PBEsol on r²SCAN geometries run on ruthenium metal (P6_3/mmc, no. 194), interstitial oxygen atom at an I₁-type stacking fault on (0001) (remark: not checked against measurements) finished: ΔE_seg, most favourable site in the fault, negative values favouring segregation = -0.792 eV